First-principles data

Within r²SCAN, the F_Cu-O_i pair in copper (Cu) (space group Fm3̄m, cubic) (108-atom host supercell, defects separated by 2.48 Å, no host atom adjacent to both, 5 copper atoms next to the oxygen) is found to have a shortest O-Cu distance of 1.94 Å.